Computed values

compound & space group & case & functional & energy relative to the unstrained cell [meV/atom] & mean in-plane stress, positive in tension [GPa] \\
\hline
Mg2Cd3S5 & R-3m & -1% biaxial strain in the (10-10) plane & DFT (PBEsol) & 1.807 & -1.559 \\